crystal  symmetry  case  method  energy relative to the unstrained cell [meV/atom]  mean in-plane stress, positive in tension [GPa]
wurtzite beryllia  -  +1.2% biaxial strain in the (0001) plane  GGA-PBE  2.931  5.837
tungsten disulphide (WS2)  P63/mmc  -1.2% biaxial strain in the (0001) plane  GFN1-xTB (tight binding)  3.775  -3.012